Ca$_6$Sn$_2$NF (space group Fm$\bar{3}$m, no. 225) was studied in r²SCAN, where its calculated density equals 3.63 g cm⁻³, its E$_{hull}$ (compound itself excluded from the hull) equals -46 meV/atom and its cohesive energy of the solid equals 3.91 eV per atom.
Tb$_5$SnTe$_4$ (space group I4/m, no. 87) was studied in PBEsol, where its calculated density equals 8.30 g cm⁻³, its E$_{hull}$ (compound itself excluded from the hull) equals 6 meV/atom and its density of states at the Fermi level equals 0.43 per eV per atom.
Within r²SCAN, half-Heusler TiCoSb (space group F-43m) is found to have a calculated density of 7.57 g cm⁻³, an E$_{hull}$ (compound itself excluded from the hull) of -280 meV/atom and a cohesive energy of the solid of 4.64 eV per atom.
Nb$_3$AlC$_2$ (space group P6$_3$/mmc, no. 194) was studied in r²SCAN, where its calculated density equals 6.79 g cm⁻³, its E$_{hull}$ (compound itself excluded from the hull) equals 12 meV/atom, its cohesive energy of the solid equals 6.99 eV per atom and its density of states at the Fermi level equals 0.24 per eV per atom.